With DFT-r2SCAN, we obtain for a (010)-oriented film of InI (thickness ≈ 12 Å, Tl substituted for the outermost In) an IP of 4.2 eV.
With SevenNet-0 (machine-learned potential), we obtain for an Al-for-Cd substitution (AlCd) in HgCdSeTe in P3m1 (sublattice concentration 1/9) a substitution energy of -0.5 eV.
Calculations on the ZnHgSeTe(11-20) surface in P3m1 (t_film = 8.6 Å) with HSE03 yield a computed band gap of 1.7 eV.
Calculations on HfZr2GeO8 in I-4 with HSE06@PBE yield a computed maximum bandgap in the neighbourhood of the Fermi energy of 6.264 eV and a computed energy gap between occupied and unoccupied states of 6.264 eV.
Calculations on a C-for-N substitution (CN) in MnLi2N2 in P-3m1 (12.5% C substitution) with WC yield a net spin magnetization integrated over the cell of 11 μ_B and a largest on-site spin moment of 2.708 μ_B.
Calculations on Cd2LiAg3 in P-3m1 with DFT-PBEsol yield a formation energy per atom of -0.1 eV atom⁻¹.
Calculations on the orthorhombic NiGe(010) surface in Pnma (t_film = 3.5 Å) with DFT (LDA) yield a work function φ of 4.7 eV.
With DFT-PBE, we obtain for W12TiZr in Cmmm (remark: doubtful: it includes the strain energy of another functional's geometry) a formation energy per atom of 0.0 eV atom⁻¹.
With SevenNet-0 (machine-learned potential), we obtain for a neutral Si-site vacancy (VSi) (6-fold site) in gamma-Si3N4 in Fd-3m (28-atom host supercell, N-rich regime) a defect formation energy of 7.3 eV.
Calculations on Ni2Co2MoV in C2 with DFT-PBE yield a volume per atom of 12 A^3/atom.
With DFT-PBE, we obtain for the TaAlO4(100) surface in C2/m (t_film = 11.6 Å) an E_vac − E_CBM of 3.7 eV.
With HSE06@PBE, we obtain for the Al3As2Sb(11-20) surface in P3m1 (t_film = 8.3 Å) a computed band gap of 1.5 eV.